{"formula": "non-crystalline In-Ga oxide of metal composition In:Ga = 1:2", "case": "O atom (bonded to 1 In and 2 Ga; 3.36 Å from the defect) at an O vacancy holding one H (charge -1; as H on metal; the missing O was bonded to 1 In and 2 Ga; nearest metals Ga at 1.6 Å, In at 1.7 Å, Ga at 2.1 Å, Ga at 3.2 Å and Ga at 3.8 Å)", "xc": "HSE06 on r²SCAN geometries", "remark": "such values missed their lab check; a learned potential made the glass; metals trap two of the electrons, and in HSE06 such forms are almost never as stable as charge +1", "C_Q (e²qQ/h) of ¹⁷O [MHz]": 5.21}
{"formula": "amorphous Ga-Zn oxide (Ga:Zn = 5:1)", "case": "O atom (bonded to 3 Ga; 3.45 Å from the defect) at an O vacancy (charge 0; the missing O was bonded to 3 Ga; nearest metals Ga at 1.5 Å, Ga at 1.6 Å, Ga at 2.3 Å, Ga at 3.4 Å and Ga at 3.4 Å)", "xc": "r2SCAN meta-GGA", "remark": "such values missed their lab check; a learned potential made the glass", "C_Q (e²qQ/h) of ¹⁷O [MHz]": 3.42, "asymmetry parameter η of the electric field gradient tensor": 0.72}